Simulation summary

1. freestanding (111)-oriented film of cubic ZrO2 (P-43m, 5 cation layers thick), in-plane lattice relaxed, with areas as cut, bare, held to its symmetry: one-shot HSE06 on r2SCAN+rVV10 orbitals and geometries (remark: not checked against measurements) ΔE_bulk of the parent phase relative to the m-phase (P21/c) 126.6 meV per cation
2. a free-standing (111) film of 5 cation layers cut from polar orthorhombic (Pca21) HfO2, polar axis c, with 1 HF taken up on each face per 45 Å² cell: LDA on r2SCAN+rVV10 geometries (remark: not checked against measurements) ΔE_bulk of the parent phase relative to the m-phase (P21/c) 48.6 meV per cation
3. freestanding Hf0.5Zr0.5O2 membrane with (112) faces and 8 cation layers, derived from the tetragonal P42/nmc polymorph, Miller indices referred to a 3.6 × 3.6 × 5.2 Å cell, alternating Hf and Zr planes, 1 H2O adsorbed per 37 Å² cell on each surface: r2SCAN+rVV10 (remark: not checked against measurements) ΔE_bulk of the parent phase relative to the m-phase (P21/c) 94.9 meV per cation